Calculated properties

1. CaLaRh₂ in P4/mmm, No. 123, neutral Rh_La, relative to the pure elements, supercell of 32 atoms: DFT (PBEsol) formation energy 2.78 eV
2. Bi₃Ca₅O₁₂ in P6̄2m, No. 189, neutral v_Bi, relative to the pure elements, supercell of 40 atoms: PET-MAD-S 1.6 (machine-learned potential) (remark: doubtful: the cell, or its vacuum, may be too small for this result) formation energy 7.71 eV
3. H₂KO₂P in C2/c, No. 15, neutral v_O, relative to the pure elements, supercell of 24 atoms: DFT (PBEsol) formation energy 4.12 eV
4. E-phase NiSiTi, neutral Ni_Si, relative to the pure elements, supercell of 24 atoms: HSE06 hybrid DFT (remark: doubtful: it includes the strain energy of another functional's geometry) formation energy 2.79 eV